Computed values

crystal & symmetry & system & functional & remark & result \\
\hline
oxygen vacancy with incorporated sulfur near the interface of amorphous SiO2 on amorphous InGaZnO4, model 2 & - & distance from interface 1 into the amorphous InGaZnO4: 1.2 Å & HISS & one site in one model; shallow levels aren't counted; includes a wider rearrangement of the stack; its depth differs with its charge & stable charge state at the a-InGaZnO4 VBM 2 e; stable charge state at the CBM of amorphous InGaZnO4 0.00 e \\
amorphous gallium-zinc oxide (1:5 Ga:Zn) & - & Ga atom (bonded to 4 O; 3.81 Å from the defect) at interstitial H (charge -1; as a hydroxyl; nearest metals Zn at 2.5 Å, Zn at 2.5 Å, Zn at 2.6 Å, Zn at 2.6 Å and Zn at 3.1 Å) & LAK on r2SCAN geometries & such values missed their lab check; a learned potential made the glass; metals trap two of the electrons, and in HSE06 such forms are almost never as stable as charge +1; includes a lasting rearrangement of the glass & nuclear quadrupole coupling constant C_Q of ⁷¹Ga 12.8 MHz \\
zirconium monosilicide & Cmcm, No. 63 & off-center substitutional Cl at the Si site & RPBE + defect scattering theory & not checked against measurements & direction-averaged residual resistivity per atomic percent in the dilute limit 29.4 μΩ cm per at.% \\
cobalt monosilicide & P213, No. 198 & free-standing (100) slab, 0.66 nm thick,, 12 layers of atoms, each face ending in cobalt and silicon, cut 1.32 Å above the Co/Si layer beneath & RPBE on rescaled r2SCAN geometries & functionals differ widely on its moments & g(EF), electronic density of states per atom at the Fermi level 0.690 states/(eV atom) \\
scandium trialuminide & Pm-3m, No. 221 & bound P–vacancy pair, with the vacancy on the Al site, & PBEsol on rescaled r2SCAN geometries & not checked against measurements & log10 of the vacancy-to-host-atom ratio at which half of the phosphorus is trapped at 100 °C -45.7; log10 of the vacancy-to-host-atom ratio at which half of the phosphorus is trapped at 400 °C -25.6; log10 of the vacancy-to-host-atom ratio at which half of the phosphorus is trapped at 800 °C -16.3 \\
gas-phase dissociation Ta(NtBu)(NEt2)3 → Ta(NtBu)(NEt2)2 + NEt2 & - & - & ωB97M-V//ωB97X-D3(BJ) & not checked against measurements & D_0 3.98 eV \\
IGZO & P2/m, No. 10 & zinc-on-gallium antisite defect (Zn(Ga)), Ga and Zn ordered in rows, charge 0, spin 1/2, about Cs symmetry, nucleus: O with 1 Ga at 1.94 Å and 2 Zn at 2.07 Å, with the most spin & HSE06 & - & smallest-magnitude principal value of the ¹⁷O hyperfine tensor 66.3 MHz; ¹⁷O HFC principal value Aii (second largest in magnitude) 66.7 MHz; largest-magnitude principal value of the ¹⁷O hyperfine tensor -292 MHz; core spin-polarisation contribution to A_iso(¹⁷O) 103 MHz \\
H in place of N at the 180° domain wall on (11-20) in wurtzite AlN & - & the armchair inversion boundary, charge +2, one defect per 107 Å² of wall & r2SCAN on r2SCAN+rVV10 geometries & not checked against measurements; uncorrected for its images' field, which can attract the wall & E_bind (defect–wall, positive when attractive) 0.370 eV; absolute difference in defect energy between the two domains 0.000 eV \\
gaseous ZnEt(NCO) & - & name: ethyl(isocyanato)zinc & PBE0-D3(BJ)//ωB97X-D3(BJ) & not checked against measurements & vertical ionization energy 10.01 eV; IE_ad 9.47 eV; EA_ad 0.30 eV; vertical detachment energy of the anion 1.35 eV \\
zinc-blende GaAs & F-43m & interstitial Mg & HSE06 & - & nearest-neighbor Mg-As distance (charge state +2) 2.52 Å \\
Al2Y & Fd-3m & randomly placed Y vacancies, 5.9 per 100 lattice sites, or 18% of the Y sites, atoms at rest, averaged over directions & LDA + Kubo-Greenwood on PBEsol geometries & not checked against measurements & residual resistivity ρ0 106 uOhm cm; ρ_res/c (c = defect concentration) 18 μΩ cm per % of sites \\
amorphous indium gallium oxide (In:Ga = 1:1 in atomic ratio) with interstitial fluorine & - & fluoride site in the -1 state, F–cation distances 2.02 Å (Ga), 2.06 Å (Ga), 2.40 Å (In), EF at the CB edge, w.r.t. ½F2 & HSE06 & a learned potential made the glass; not checked against measurements; one site in one model & formation energy at charge -1 -2.86 eV \\
beta-silicon nitride & - & interstitial iron (Fe(i)), charge +2, spin 2, about Ci symmetry, nucleus: Si with 4 N at 1.70 to 1.77 Å, 2.83 Å from the atom with the most spin, mean of 2 alike, the higher in isotropic coupling's size of 2 such & HSE06 & - & site spin magnetisation (Voronoi-cell integration) -0.001 electrons; l = 1 component of the spin population in the atom's PAW sphere -0.001 electrons \\
the reaction SiI3CH3* → CH3* + SiI3* on Si-terminated TiSi(210) (axes b < c < a) & - & - & harmonic transition-state theory on RPBE//rev-vdW-DF2 & an adsorbate has partly split; only an estimate, as no saddle converged; further bonds break past the saddle & decadic logarithm of the forward rate coefficient in s⁻¹ at 200 °C -2.2; decadic logarithm of the forward rate coefficient in s⁻¹ at 300 °C 0.5; decadic logarithm of the forward rate coefficient in s⁻¹ at 400 °C 2.4; log10(k_rev/s⁻¹) at 300 °C, per site at unit coverages 2.6 \\
Si4O5N2 on a Si(001) substrate & - & Si dangling bond (backed by three Si, a model of the Pb1 centre) with added O near the interface, distance from interface 2 into the Si: 1.1 Å & r2SCAN & one site in one model; the site was built around H, so may be tight; a lower structure may be missing; the passivant also bonds to other atoms; not checked against measurements & binding energy of O relative to a free O atom (positive if bound), charge state -1 before and after binding 6.12 eV; binding energy referenced to a single O atom in vacuum (p-type limit with EF at the Si VBM, positive for exothermic binding) 5.24 eV; binding energy relative to an isolated O atom with the Fermi level at Si midgap (positive = bound) 5.62 eV; binding energy relative to an isolated O atom with the Fermi level at the Si conduction band minimum (positive = bound) 6.00 eV \\
nitrogen vacancy near the Al2O3/GaN(0001) interface & - & 1.5-Å depth in GaN relative to interface 1, (0001) (Ga-polar) GaN face adjoining Al2O3, bonded to 4 Ga atoms & HISS & one site in one model; the defect moves or rebonds away from this site; includes a wider rearrangement of the stack; the same calculation in HSE06 missed its lab check & effective correlation energy U (negative for negative-U behavior), charge state +1 3.32 eV; effective correlation energy U (negative for negative-U behavior), charge state 0 -1.32 eV \\
gas-phase dissociative electron attachment e⁻ + Sn(nBu)Cl3 → SnCl3 + nBu⁻ & - & - & B2GP-PLYP-D3(BJ)//ωB97X-D3(BJ) & not checked against measurements & thermodynamic threshold (T = 0 K) 2.97 eV \\
rearranged fluorinated m-ZrO2(-111) with surface F, after HF adsorption to a coverage of 0.8 nm⁻² & - & 1.33 nm² surface cell & rev-vdW-DF2//r2SCAN+rVV10 & a rebuilt layer, which a real surface needn't reach & E_vac(modified) − E_vac(unmodified), each relative to the potential deep in the slab 0.04 eV \\
ferroelectric lithium niobate & - & phosphorus incorporated on the lithium sublattice (P(Li)) & HSE06 & a further charge may be stable & q_max (stable charge states) 4 e; minimum stable charge state 0.00 e \\
substitutional N at the O site in a-InGaZnO with In:Ga:Zn = 2:1:1 & - & O site, first coordination shell in the undefected structure: 2 Ga (1.86, 1.90 Å) + 1 In (2.05 Å) & HISS & a learned potential made the glass; not checked against measurements, and a related check on crystals missed; a single hole may be bound too weakly; one site in one model & trap depth Ec − Et (0/+) 1.76 eV; trap depth Ec − Et (-/0) 0.47 eV; trap level Et − Ev (0/+) 1.63 eV; trap level Et − Ev (-/0) 2.92 eV \\
amorphous Ga2O3 & - & Ga atom (neighbours O at 1.86, 1.88, 1.89 and 1.92 Å; nearest metal Ga at 2.99 Å; 3.99 Å from the defect) at an O vacancy holding one H (charge 0; as H on metal; the missing O was bonded to 3 Ga; nearest metals Ga at 1.2 Å, Ga at 1.8 Å, Ga at 2.5 Å, Ga at 3.1 Å and Ga at 3.2 Å) & LAK on r2SCAN geometries & a learned potential made the glass; this form is never the stable one in HSE06 & s-orbital spin population in the atom's PAW sphere 0.002 electrons; p contribution to the atom's net spin in its projector augmented-wave (PAW) sphere 0.002 electrons; net spin of d character in the atom's projector augmented-wave sphere 0.001 electrons \\
Hf0.5Zr0.5O2:Sc (Pca2₁, 6.25% cation-site substitution, 1.56% of O sites vacant for charge balance) & - & (111) thin film, +2% epitaxial strain, one Hf15Zr15Sc2O63 SQS supercell, lowest unconstrained path found for ferroelectric switching of 32 f.u. & PBEsol & not checked against measurements; the path passes a structure below both polar states & activation barrier for ferroelectric switching 16.8 meV per formula unit \\
polar orthorhombic (Pca21) HfO2 with Sc on 12.5% of the cation sites and compensating vacancies on 3.12% of the O sites & - & stress-free, one quasi-random Hf28Sc4O62 cell, uniform polarization reversal with the polar and spacer layers swapping roles & HSE06 on r2SCAN+rVV10 geometries & not checked against measurements & activation barrier for ferroelectric switching 58.6 meV per formula unit \\
aqueous cleavage of the Si-O bond of Si(OH)3-OAl(OH)3⁻ (a cluster model of a silicate of Al) by HF & - & extra explicit waters: 3, etchant: 1 M, mechanism: associative & ωB97M-V/SMD//B3LYP-D4 & this method missed its lab check; the change with temperature is unreliable; the metal has fewer neighbors than in many solids, so may react far more easily than its film; the metal may hold too few waters; forms with a further bridge, which can be much lower, were left out & Δ‡G at 80 °C (greatest increase from the reactants or any preceding local minimum) 73.1 kJ mol⁻¹; base-10 logarithm of the per-bond Eyring rate in s⁻¹ at 80 °C and an etchant concentration of 1 mol L⁻¹ 2.1 \\
free-standing Hf0.5Zr0.5O2 slab (parent phase: polar orthorhombic Pca21, orientation: (001), cation layers: 2) & - & polar c axis, alternating Hf/Zr planes, 1 × (F⁻ added to the positive face, O → F on the negative face) per 26 Å² surface cell & PBEsol on r2SCAN+rVV10 geometries & not checked against measurements; it may have no barrier to the lower form; rough, as the bare film leaves this phase; only metastable & per-pair energy of placing charges on the bare film's surfaces by reaction with HF and elimination of H2O (negative means energetically favourable) -1.408 eV \\
hexagonal wurtzite AlN & - & film orientation (0001), biaxial strain +1%, domain state: single & r2SCAN & not checked against measurements & piezoelectric modulus d33,f of a laterally clamped film along the surface normal 4.65 pm/V \\
SiGe (space group F-43m) doped with 7.3×10²⁰ cm⁻³ C occupying 3.12% of the Si sublattice & - & ordered-alloy model without spin-orbit coupling, periodic arrangement of neutral dopant atoms, undoped bulk r2SCAN cell dimensions & HSE06 on r2SCAN geometries & not checked against measurements & root-mean-square matrix element for electron scattering by dopants, multiplied by the cell volume, at wavevector transfer 0.57 Å⁻¹ and 0.04 eV from the band edge 7 eV Å³ \\
reaction of SiH2I2 with N2H4 to form SiHI2NHNH2 and H2 in the gas phase & - & - & PW6B95-D3(BJ)//ωB97X-D3(BJ) & the same calculation in ωB97M-V missed its lab check on activation energies & 298 K activation enthalpy for the singlet channel measured from the separated-reactant asymptote 123.5 kJ mol⁻¹ \\
adsorbed Co(CO)3(NO) on Si-terminated CoSi2(111) carrying 2.7 pre-adsorbed O per nm² & - & surface cell area 1.12 nm² & rev-vdW-DF2 & the surface itself rearranges & net QTAIM charge on the adsorbate -0.01 e; change in work function due to adsorption -0.19 eV; highest harmonic wavenumber of the adsorbate 2068 cm⁻¹ \\
reaction [RuCl2(CO)3]2(g) + 5 SiH4(g) → Ru2Si3(s) + 2 SiCl2(g) + 6 CO(g) + 10 H2(g) & - & - & optB88-vdW//rev-vdW-DF2 & this method missed its lab check, putting depositions too far uphill & ZPE-uncorrected reaction energy (electronic energies only) 2.92 eV; ΔrG at 200 °C, pi = 1 bar for every gas -5.34 eV; ΔrG at 300 °C, pi = 1 bar for every gas -6.89 eV; ΔrG at 400 °C, pi = 1 bar for every gas -8.44 eV \\
CuAl & C2/m, No. 12 & magnesium incorporated on the aluminum sublattice (Mg(Al)), Al(2d) site, cell angle β = 125° & PBEsol + defect scattering theory & not checked against measurements & direction-averaged residual resistivity per atomic percent in the dilute limit 1.85 μΩ cm per at.% \\
amorphous indium zinc oxide (In:Zn = 5:1 in atomic ratio) with interstitial fluorine & - & site where it relaxes to a fluoride ion in the -1 charge state, d(F–In) = 2.12, 2.19, 2.35 Å, EF = EC, μ_F = ½E(F2) & DD-PBE0 & a learned potential made the glass; not checked against measurements; one site in one model & formation energy at charge -1 -3.42 eV \\